Compound & Space group & Theory & Compression modulus [GPa] \\
\hline
Ga2InPSb2 & Cm & PET-MAD-S 1.6 (machine-learned potential) & 52 \\
PbSi3 & Fmm2 & DFT-PBEsol & 61 \\
Na2ScInCl6 & R3 & PET-OMat-S (machine-learned potential) & 18 \\
Hg3STe2 & Cmc21 & PET-MAD-S 1.6 (machine-learned potential) & 43 \\